ThCr2Si2-type LaCo2P2, no spin | DFT-PBEsol | mean density of states in a window of roughly ±0.4 eV centred on EF 0.801 states/eV per atom | energy relative to the ferromagnetically initialized state 4.26 meV per Co atom
Sc2NbVAl4Sb4 (space group C222, #21) | LAK | mean density of states in a window of roughly ±0.4 eV centred on EF 0.464 states/eV per atom
TiNb4VN6 (space group Pmm2, #25) | DFT (r2SCAN) | mean density of states in a window of roughly ±0.4 eV centred on EF 0.506 states/eV per atom
NiGe (space group Pnma, #62), on the lattice of PtGe | LAK | mean density of states in a window of roughly ±0.4 eV centred on EF 0.400 states/eV per atom
CoIn2 (space group C2/c, #15) | DFT-PBE (remark: doubtful) | mean density of states in a window of roughly ±0.4 eV centred on EF 0.815 states/eV per atom
Cu2PI (space group P-6m2, #187), at 6 GPa | DFT (LDA) | mean density of states in a window of roughly ±0.4 eV centred on EF 0.328 states/eV per atom
NbWMo2S8 (space group Imm2, #44), +0.5% biaxial strain in the (010) plane | vdW-DF | mean density of states in a window of roughly ±0.4 eV centred on EF 0.240 states/eV per atom | ΔE vs. the undeformed cell 0.729 meV atom⁻¹ | average in-plane normal stress (+ tensile, − compressive) 1.138 GPa
Nb2CN (space group P4/mmm, #123) | DFT (r2SCAN) | mean density of states in a window of roughly ±0.4 eV centred on EF 0.412 states/eV per atom | relative energy vs. Imma ordering 26.21 meV atom⁻¹
AlB5N5P (space group P3m1, #156) | PBE+D3(BJ) | mean density of states in a window of roughly ±0.4 eV centred on EF 0.279 states/eV per atom
Hf3Zr4N7 (space group C2/m), +1% biaxial strain in the (100) plane | DFT (LDA) | mean density of states in a window of roughly ±0.4 eV centred on EF 0.305 states/eV per atom | ΔE vs. the undeformed cell 3.597 meV atom⁻¹ | average in-plane normal stress (+ tensile, − compressive) 4.962 GPa
Ta3W2Cr3N4 (space group P4mm, #99), +1.2% biaxial strain in the (001) plane | DFT-PBE | mean density of states in a window of roughly ±0.4 eV centred on EF 0.403 states/eV per atom | ΔE vs. the undeformed cell 6.872 meV atom⁻¹ | average in-plane normal stress (+ tensile, − compressive) 7.979 GPa
AuAg9InGe (space group Pm, #6) | DFT-PBE | mean density of states in a window of roughly ±0.4 eV centred on EF 0.297 states/eV per atom
TiTa7Al2C6 (space group P3m1) | r2SCAN+rVV10 | mean density of states in a window of roughly ±0.4 eV centred on EF 0.244 states/eV per atom
FeGeSi (space group Ima2, #46), no spin | DFT (LDA) (remark: doubtful) | mean density of states in a window of roughly ±0.4 eV centred on EF 0.807 states/eV per atom
Nb2WReS8 (space group P3m1, #156) | rSCAN | mean density of states in a window of roughly ±0.4 eV centred on EF 0.503 states/eV per atom | maximum site-projected spin moment 0.008 μB
Mg2ScV (space group Pmmm), spins ferromagnetic | DFT-PBE | mean density of states in a window of roughly ±0.4 eV centred on EF 0.945 states/eV per atom | spin polarization near the Fermi level 5.38 % | maximum site-projected spin moment 2.375 μB | Voigt–Reuss–Hill shear modulus 29.39 GPa | Hill Young's modulus EH 75.09 GPa | VRH Poisson's ratio 0.278